| Formula | Space group | Case | Method | Result |
|---|---|---|---|---|
| trigonal Sc3Ni8In | P3m1 | Lu substitutional on Sc (next to 1 In, 12 Ni and 3 Sc), 16.7% Lu doping | HSEsol | density of electronic states g(E) within roughly 0.4 eV on either side of the Fermi level 0.458 states/eV per atom |
| tetragonal GdPdSb2(100) slab | P4/nmm | 8.8 Å slab | r2SCAN meta-GGA | density of electronic states g(E) within roughly 0.2 eV on either side of the Fermi level 0.615 states/eV per atom; electron spin polarization in an energy window around EF 6.42 %; highest spin magnetic moment among all atomic sites 6.849 μB |
| cubic LiO2(001) slab | Pa-3 | 12.0 Å slab | rev-vdW-DF2 | density of electronic states g(E) within roughly 0.2 eV on either side of the Fermi level 0.349 states/eV per atom |
| rhombohedral SrLa2ZrO6 | R3 | vanadium substitutional on Zr, 1 out of 4 | r2SCAN meta-GGA | total spin moment ms of the cell 1 μB; highest spin magnetic moment among all atomic sites 0.841 μB |